{"compound": "Pd2BeSi", "space_group": "P21", "system": "spin-orbit: if heavy", "method": "linear response in r²SCAN", "λep": 0.28}
{"compound": "Dy2Ir3Al", "space_group": "R-3m", "method": "linear response in r²SCAN", "λep": 0.37}